Computed values

| Compound | Space group | System | Theory | Remark | Result | experiment |
|---|---|---|---|---|---|---|
| ZrNi5B2(100) slab | Immm | thickness t = 5.1 Å | HSE06 | - | calculated band gap 0.00 eV | - |
| CoCrAs2 | Pmn21 | - | r²SCAN+rVV10 | - | density of states within about 0.4 eV of the Fermi level 0.425 states/eV per atom; spin polarisation near the Fermi level 29.03 %; largest spin moment on one atom 2.711 μB | - |
| MoInO4(001) slab | P21/c | thickness t = 3.6 Å | TASK | - | electron affinity 4.06 eV | - |
| Mg2FeGa3(10-10) slab | P63/mmc | thickness t = 13.5 Å | LDA | doubtful | spin polarisation near the Fermi level -22.62 % | - |
| Cu2Ga6As3PTe4 | Fmm2 | - | PET-MAD-S 1.6+D3(BJ) (machine-learned potential) | - | shear modulus (Hill average) 33.14 GPa; Young's modulus (Hill average) 84.03 GPa; highest zone-centre vibration of the computed cell 331.4 cm⁻¹; energy of mixing from CuGa3As2Te2 and CuGa3P2Te2 in the P-4m2 structure 1.268 meV/atom; Poisson's ratio (Hill average) 0.268; longitudinal speed of sound in a polycrystal 4.316 km/s | - |
| B20 NiSi | P213 | (001) surface, 8.9 Å film | r²SCAN+rVV10 | doubtful: it includes the strain energy of another functional's geometry | surface energy 1.20 J/m² | - |
| La3B2N4 | Immm | - | BEEF-vdW | - | density of states within about 0.4 eV of the Fermi level 0.163 states/eV per atom | - |
| calcium fluoride | Fm-3m | Cd dopant on a Ca site (Cd_Ca), 1 of 16 replaced | LDA | doubtful: it includes the strain energy of another functional's geometry | substitution energy 5.66 eV | - |
| zincblende scandium nitride | - | - | HSE06 | - | lattice constant a 4.874 Å; density 3.383 g/cm³; mean distance to the nearest neighbour 2.110 Å; mean distance from Sc to its 4 nearest neighbours 2.110 Å | ScN (cubic, Fm-3m): density = 4.21 g/cm³ (theoretical (fully dense) density) |
| iron tetraboride | Pnnm | Cu dopant on a Fe site (Cu_Fe), 1 of 8 replaced | r²SCAN | - | density of states within about 0.4 eV of the Fermi level 0.306 states/eV per atom | - |
| ScHf3N4 | Pm-3m | - | r²SCAN+D3(BJ) | - | density of states within about 0.4 eV of the Fermi level 0.266 states/eV per atom | - |
| orthorhombic YPdAl(001) slab | - | thickness t = 15.3 Å | r²SCAN+D3(BJ)-ATM | - | surface energy 1.70 J/m² | - |
| ordered Cd0.5Zn0.5O | I-42d | neutral Zn vacancy (V_Zn), relative to the pure elements, supercell of 32 atoms | HSE06 | doubtful: it includes the strain energy of another functional's geometry | defect formation energy 6.98 eV | - |
| ZnInAsTe | R3m | Bi dopant on a Te site (Bi_Te), 1 of 7 replaced | HSE06 | doubtful | net spin moment of the cell 0.250 μB; largest spin moment on one atom 0.062 μB | - |
| BaAuZn2Ge | I4mm | - | HSE06 | - | density of states within about 0.4 eV of the Fermi level 0.323 states/eV per atom | - |
| Fe2CoSn3 | Cmmm | - | PET-OMat-S (machine-learned potential) | - | volume 17.8 Å³ per atom | - |